Simulation summary

Si(111), with one H on each top Si atom, surface Si atom (bonded to H and 3 Si; level with the surface's top heavy atom; one of 9 alike) | PBEsol ΔSCF on r²SCAN+rVV10 geometries | core-level Si 2p3/2 binding energy (from the vacuum level, calibrated to one measured line) 104.27 eV | core-level Si 2p3/2 binding-energy shift (relative to the substrate's own line) 0.15 eV
am-InGaZnO4, Zn atom (bonded to 5 O at 1.97 to 2.17 Å), quenched structure 8, no defects | r²SCAN with semicore states (remark: such values missed their lab check; a learned potential made the glass) | quadrupole coupling C_Q of ⁶⁷Zn -16.1 MHz
Hf0.25Zr0.75O2:Ce (Pca2₁, Ce on 3.12% of cation sites), zero stress, single Zr24Hf7CeO64 SQS cell, homogeneous polarization switching with polar and spacer layers interchanged | DFT (PBEsol) (remark: not checked against measurements; another path to the same state is lower) | switching barrier 98.9 meV per formula unit
an isolated pair of neutral Ca and Ge atoms, lowest electronic state found, spin-unrestricted | scalar-relativistic r²SCAN | net number of unpaired spins (0.6 Å apart) 4 | net number of unpaired spins (0.7 Å apart) 4 | net number of unpaired spins (0.8 Å apart) 4 | net number of unpaired spins (0.9 Å apart) 2 | net number of unpaired spins (1 Å apart) 0.00 | net number of unpaired spins (1.1 Å apart) 0.00